PBEsol on r2SCAN geometries gives vacancy-mediated bismuth diffusion in MoP in P-6m2 (replacing molybdenum, with a molybdenum-site vacancy as its partner) (remark: not checked against measurements; a structure wasn't relaxed in its final electronic state) a solute–vacancy binding energy (positive = attractive) of 0.48 eV. optB86b-vdW on r2SCAN geometries gives vacancy-mediated zirconium diffusion in Nb₄N₃ in I4/mmm (replacing niobium, with a niobium-site vacancy as its partner) (remark: not checked against measurements) a solute–vacancy binding energy (positive = attractive) of 0.05 eV. PBEsol on r2SCAN geometries gives vacancy-mediated copper diffusion in IrAl in Pm-3m (replacing iridium, with an iridium-site vacancy as its partner) (remark: not checked against measurements; may not be converged with the cell's size) a solute–vacancy binding energy (positive = attractive) of -0.14 eV. RPBE on r2SCAN geometries gives Zn migration by the vacancy mechanism in ZrC in Fm-3m (on Zr's site, paired with a vacancy of Zr) (remark: not checked against measurements) a solute–vacancy binding energy (positive = attractive) of 3.05 eV. PBEsol on r2SCAN geometries gives Cr migration by the vacancy mechanism in IrO2 in P42/mnm (on Ir's site, paired with a vacancy of Ir) (remark: not checked against measurements) a solute–vacancy binding energy (positive = attractive) of 0.00 eV. RPBE on r2SCAN geometries gives vacancy-mediated lithium diffusion in HfC in Fm-3m (replacing hafnium, with a hafnium-site vacancy as its partner) (remark: not checked against measurements) a solute–vacancy binding energy (positive = attractive) of 2.45 eV. optB86b-vdW on r2SCAN geometries predicts that vacancy-mediated molybdenum diffusion in TaB₂ in P6/mmm (replacing tantalum, with a tantalum-site vacancy as its partner) (remark: not checked against measurements) has a solute–vacancy binding energy (positive = attractive) of 0.05 eV. r2SCAN predicts that vacancy-mediated manganese diffusion in Ti₂AlN in P6₃/mmc (replacing aluminum, with an aluminum-site vacancy as its partner) (remark: not checked against measurements) has a solute–vacancy binding energy (positive = attractive) of -0.02 eV. RPBE on r2SCAN geometries gives vacancy-mediated cadmium diffusion in TaN in P-62m (replacing tantalum, with a tantalum-site vacancy as its partner) (remark: not checked against measurements; may not be converged with the cell's size) a solute–vacancy binding energy (positive = attractive) of -0.03 eV. optB86b-vdW on r2SCAN geometries gives Be migration by the vacancy mechanism in ZrN in Fm-3m (on Zr's site, paired with a vacancy of Zr) (remark: not checked against measurements) a solute–vacancy binding energy (positive = attractive) of 0.32 eV. optB86b-vdW on r2SCAN geometries predicts that vacancy-mediated antimony diffusion in TiN in Fm-3m (replacing nitrogen, with a nitrogen-site vacancy as its partner) (remark: not checked against measurements) has a solute–vacancy binding energy (positive = attractive) of 0.24 eV. optB86b-vdW on r2SCAN geometries gives vacancy-mediated palladium diffusion in ZrSi₂ in Cmcm (on Zr's site, paired with a Zr vacancy, axes c < a < b) (remark: not checked against measurements) a solute–vacancy binding energy (positive = attractive) of -0.09 eV.